Computed values

When the gas-phase dissociation TaCl4(OSiMe3) → TaCl3(OSiMe3) + Cl is calculated with B2GP-PLYP-D3(BJ)//ωB97X-D3(BJ) (remark: not checked against measurements), the bond dissociation energy at 0 K is 4.09 eV.
We ran r²SCAN on an In atom (neighbours O at 2.11, 2.11 and 2.14 Å; nearest metal Zn at 3.33 Å; 2.36 Å from the defect) with the most spin in its sphere at an O vacancy (charge +1; the missing O was bonded to 1 In, 1 Ga and 2 Zn; nearest metals Zn at 2.1 Å, Ga at 2.2 Å, In at 2.4 Å, Zn at 2.9 Å and Zn at 2.9 Å) in reduced-density amorphous InGaZnO₄ (ρ = 4.75 g cm⁻³) (remark: a learned potential made the glass; this form is never the stable one in HSE06) and found that its s contribution to the local spin moment in the PAW sphere is 0.210 electrons, its p spin population ρp inside the atom's PAW sphere is 0.096 electrons and its atomic d spin population ρd within the PAW radius is -0.002 electrons.
We ran HSE06 on r2SCAN geometries on Sb-doped Si (Fd-3m, 3.12 at.% substitutional Sb, 1.5×10²¹ cm⁻³) (neutral dopants in a periodic supercell, undoped r2SCAN lattice parameters, without SOC) (remark: not checked against measurements) and found that its folding-corrected band slope dE/dk at the Fermi surface relative to the undoped band's is 1.02, its Fermi-surface spectral weight of the unfolded band is 98 %, its relative Sb weight in the band's Fermi-surface states is 8.4 % and its percentage contribution of the replaced atom to the undoped band at the Fermi level is 3.1 %.
We ran r2SCAN+rVV10 on Hf₀.₅Zr₀.₅O₂ in the tetragonal P42/nmc phase with 6.25% silicon substitution on the cation sublattice (polar-phase (001) in-plane lattice, ε∥ = +1%, this phase in its lowest-energy epitaxial orientation, single quasirandom Hf₁₅Zr₁₅Si₂O₆₄ supercell) (remark: the tetragonal cell is distorted, and is tetragonal only on average) and found that its average Born effective charge of Si is 3.91 e, its average Born effective charge of Hf is 5.19 e, its average Born effective charge of Zr is 5.27 e and its average Born effective charge of O is -2.58 e.
When pyrite-type RhTe₂ (r2SCAN-optimized geometry) is calculated with HSE, the ρ₀ × λ, isotropic constant electron mean free path is 15.3 ×10⁻¹⁶ Ω m².
We ran vdW-DF2 on AlMe3 adsorbed on bare TiC(100) (coverage 0.82 per nm², intact) (remark: the same calculation in r2SCAN+rVV10 missed its lab check) and found that its E_ads (vs. ½ Al2Me6) is -0.86 eV.
When electron-impact ion-pair formation of Pt⁺ and O⁻ from gas-phase PtO is calculated with CCSD(T)//ωB97X-D3(BJ) (remark: not checked against measurements; some of this molecule's thresholds have a large triples correction; includes a large, rough spin-orbit shift), the thermochemical onset at 0 K is 11.50 eV.
When an extra Mo atom in amorphous SiO2 (charge +1, mean over cells) is calculated with r²SCAN (remark: a learned potential made the glass), the Q_Bader(Mo) at the initial minimum of the migration path is 1.14 e, the M_tot (initial state of migration) is 4 Bohr magnetons, the nearest-neighbor distance of Mo in the initial state of migration is 2.07 Å and the deformation energy of the glass, initial site of the hop is 3.29 eV.